First-principles data

| formula | space group | system | method | workfunction [eV] |
|---|---|---|---|---|
| barium scandium oxide BaScO3 | Pm-3m | (110) surface plane | r²SCAN | 5.7 |
| niobium carbide Nb2C | Pnma | (100) surface plane | r²SCAN | 3.4 |
| Y-Ni-Al compound Y10NiAl3 | P6_3/mmc | (10-10) surface plane | r²SCAN | 3.0 |
| MnPd5Zn2 | I4/mmm | (114) surface | r²SCAN | 4.6 |
| Fe-Co compound Fe8Co | I4/mmm | (321) surface plane | r²SCAN | 4.0 |
| YNiO3 | Pnma | (121) surface | r²SCAN | 5.9 |
| Ti-Sn compound Ti4Sn | Imma | (105) surface plane | r²SCAN | 4.2 |
| Mn-Al compound MnAl3 | I4/mmm | (213) surface plane | r²SCAN | 4.2 |
| C1b MnPtSb(100) surface | - | - | r²SCAN | 4.6 |
| zirconium nitride Zr5N4 | I4/m | (001) surface plane | r²SCAN | 2.6 |
| VCoSb | F-43m | (110) surface | r²SCAN | 4.4 |
| calcium cobalt phosphide CaCo5P3 | Cmcm | (001) surface plane | r²SCAN | 3.1 |
| C15 ZrMo2 | Fd-3m | (331) surface | r²SCAN | 3.7 |
| Ag3BiTe4 | C2/m | (111) surface | r²SCAN+rVV10 | 4.6 |
| Pd-Pt compound PdPt3 | I4/mmm | (112) surface plane | r²SCAN | 5.6 |
| Ti2Ge | I4/mcm | (211) surface | r²SCAN | 4.2 |
| zirconium tantalum carbide ZrTa3C4 | R-3m | (01-18) surface plane | r²SCAN | 3.4 |
| manganese cobalt silicide Mn2Co3Si | Cmmm | (010) surface plane | r²SCAN | 4.7 |
| Y2BC2(105) surface | I4/mmm | - | r²SCAN | 2.9 |
| Fe6Co | R-3m | (11-20) surface | r²SCAN | 4.9 |
| Sc3RuC4 | Immm | (101) surface | r²SCAN | 2.8 |
| holmium indium selenide Ho4InSe2 | Cmcm | (011) surface plane | r²SCAN+rVV10 | 2.8 |
| La2InGe2 | P4/mbm | (301) surface | r²SCAN | 3.3 |
| scandium titanium nitride Sc2TiN3 | I4/mmm | (110) surface plane | r²SCAN | 2.4 |
| zirconium iron silicide ZrFe5Si3 | P2_1/m | (10-2) surface plane | r²SCAN | 4.2 |
| Fe3GaAl2 | Pmmm | (110) surface | r²SCAN | 4.5 |
| zirconium sulfide Zr3S | Cmcm | (023) surface plane | r²SCAN | 3.8 |
| nickel gold silicide Ni4Au2Si7 | C2/m | (113) surface plane, without spin polarization | r²SCAN | 4.9 |
| CaNi2As2 | I4/mmm | (103) surface, no spin | r²SCAN | 4.0 |
| CaNi3 | R-3m | (10-11) surface | r²SCAN | 2.9 |
| Mn-Co-Al compound Mn5Co6Al | Cmmm | (110) surface plane | r²SCAN | 4.2 |
| LaRh2B2C | I4/mmm | (110) surface | r²SCAN | 3.5 |